Computed values

When a neutral missing iron atom (V_{Fe}) (13-fold site) in Fe6Ge2P (P-62m) (27-atom supercell) is calculated with DFT (PBEsol), the average displacement of first-nearest-neighbor atoms away from the defect site is -0.016 Å and the largest host-atom relaxation distance is 0.127 Å.
When neutral antisite carbon on the silicon sublattice (C_{Si}) (site 1 of 3) in TiSi5C6 (R3) (48-atom supercell) is calculated with DFT (r2SCAN), the average displacement of first-nearest-neighbor atoms away from the defect site is -0.210 Å and the largest host-atom relaxation distance is 0.233 Å.
We ran DFT (r2SCAN) on a neutral missing niobium atom (Va_{Nb}) in VTa2NbC4 (R3m) (32-atom supercell) and found that its average displacement of first-nearest-neighbor atoms away from the defect site is 0.021 Å and its largest host-atom relaxation distance is 0.149 Å.
We ran DFT (r2SCAN) on a neutral Pd vacancy (site 3 of 4) in MnPd9Ga2 (P4/mmm) (48-atom cell) (remark: not the ground state) and found that its average displacement of first-nearest-neighbor atoms away from the defect site is -0.063 Å and its largest host-atom relaxation distance is 0.116 Å.
When a neutral missing strontium atom (V_{Sr}) in SrPt4Ge2 (P42/mnm) (28-atom supercell) is calculated with DFT (r2SCAN), the average displacement of first-nearest-neighbor atoms away from the defect site is -0.035 Å and the largest host-atom relaxation distance is 0.301 Å.
We ran DFT (r2SCAN) on a neutral missing yttrium atom (V_{Y}) in YRhPt2 (P4/mmm) (32-atom supercell) and found that its average displacement of first-nearest-neighbor atoms away from the defect site is -0.130 Å and its largest host-atom relaxation distance is 0.134 Å.
We ran DFT (r2SCAN) on neutral antisite magnesium on the yttrium sublattice (Mg_{Y}) in MgY2AlN (P4/mmm) (40-atom supercell) and found that its average displacement of first-nearest-neighbor atoms away from the defect site is -0.015 Å and its largest host-atom relaxation distance is 0.110 Å.
We ran r2SCAN+D3(BJ) on a neutral missing cadmium atom (V_{Cd}) (4-fold site) in Cd2Sn3ZnO6 (Cm) (24-atom supercell) and found that its average displacement of first-nearest-neighbor atoms away from the defect site is 0.236 Å and its largest host-atom relaxation distance is 0.648 Å.
When neutral antisite silver on the manganese sublattice (Ag_{Mn}) in MnPt2Ag (P4/mmm) (32-atom supercell) is calculated with DFT (r2SCAN), the average displacement of first-nearest-neighbor atoms away from the defect site is 0.033 Å and the largest host-atom relaxation distance is 0.059 Å.
We ran DFT (r2SCAN) on a neutral missing nickel atom (V_{Ni}) (next to 4 Co, 4 Ni and 4 Pt) in FeCo2PtNi4 (P4mm) (32-atom supercell) and found that its average displacement of first-nearest-neighbor atoms away from the defect site is -0.023 Å and its largest host-atom relaxation distance is 0.057 Å.
We ran DFT (r2SCAN) on neutral antisite nickel on the silicon sublattice (Ni_{Si}) (next to 3 Ni, 1 Ru and 6 Si) in RuPtNi2Si8 (P-1) (36-atom supercell) and found that its average displacement of first-nearest-neighbor atoms away from the defect site is -0.039 Å and its largest host-atom relaxation distance is 0.353 Å.
When a neutral missing platinum atom (V_{Pt}) (site 1 of 3) in Yb3Pt4 (R-3) (28-atom supercell) is calculated with DFT (r2SCAN), the average displacement of first-nearest-neighbor atoms away from the defect site is -0.021 Å and the largest host-atom relaxation distance is 0.059 Å.
We ran DFT (r2SCAN) on a neutral missing titanium atom (V_{Ti}) (6-fold site) in Ti4C3Bi (R-3m) (32-atom supercell) and found that its average displacement of first-nearest-neighbor atoms away from the defect site is 0.094 Å and its largest host-atom relaxation distance is 0.109 Å.
When a neutral Mg vacancy in MgZr3O (Pm-3m) (35-atom cell) is calculated with DFT (r2SCAN), the average displacement of first-nearest-neighbor atoms away from the defect site is 0.009 Å and the largest host-atom relaxation distance is 0.026 Å.
When a neutral missing arsenic atom (V_{As}) (site 2 of 2) in Ga2Al2PAs3 (Pmm2) (32-atom supercell) is calculated with DFT (r2SCAN), the average displacement of first-nearest-neighbor atoms away from the defect site is -0.200 Å and the largest host-atom relaxation distance is 0.334 Å.
When neutral antisite aluminum on the indium sublattice (Al_{In}) in La6In2Al (P31m) (27-atom supercell) is calculated with DFT (PBEsol), the average displacement of first-nearest-neighbor atoms away from the defect site is -0.057 Å and the largest host-atom relaxation distance is 0.081 Å.
When a neutral Ag vacancy (4-fold site) in BaMg2Ag4Zn (R-3m) (32-atom cell) is calculated with DFT (r2SCAN), the average displacement of first-nearest-neighbor atoms away from the defect site is -0.165 Å and the largest host-atom relaxation distance is 0.469 Å.
When a neutral missing zinc atom (V_{Zn}) (next to 6 Hf, 3 In and 2 Zn) in Hf2Zn3In (Fmmm) (36-atom supercell) is calculated with DFT (r2SCAN), the average displacement of first-nearest-neighbor atoms away from the defect site is -0.024 Å and the largest host-atom relaxation distance is 0.182 Å.
When a neutral missing lanthanum atom (V_{La}) in La2Ir3ZnGe4 (C222) (30-atom supercell) is calculated with DFT (r2SCAN), the average displacement of first-nearest-neighbor atoms away from the defect site is -0.184 Å and the largest host-atom relaxation distance is 2.132 Å.
When a neutral missing lithium atom (V_{Li}) in argyrodite Li6PO5Cl (52-atom supercell) is calculated with DFT (r2SCAN), the average displacement of first-nearest-neighbor atoms away from the defect site is 0.087 Å and the largest host-atom relaxation distance is 0.279 Å.
We ran DFT (r2SCAN) on a neutral missing aluminum atom (V_{Al}) (site 4 of 4) in Ga3Al4P6As (R3m) (42-atom supercell) and found that its average displacement of first-nearest-neighbor atoms away from the defect site is 0.003 Å and its largest host-atom relaxation distance is 0.044 Å.
When a neutral missing lanthanum atom (V_{La}) in LaCuO3 (P21/c) (40-atom supercell) is calculated with DFT (r2SCAN), the average displacement of first-nearest-neighbor atoms away from the defect site is 0.165 Å and the largest host-atom relaxation distance is 0.716 Å.
We ran DFT (r2SCAN) on a neutral Ra vacancy in Ra2YOsO6 (I4/mmm) (40-atom cell) (remark: not the ground state) and found that its average displacement of first-nearest-neighbor atoms away from the defect site is 0.084 Å and its largest host-atom relaxation distance is 0.111 Å.
When a neutral missing iron atom (V_{Fe}) (7-fold site) in ScMo2Fe9 (R-3m) (36-atom supercell) is calculated with DFT (PBEsol), the average displacement of first-nearest-neighbor atoms away from the defect site is -0.110 Å and the largest host-atom relaxation distance is 0.258 Å.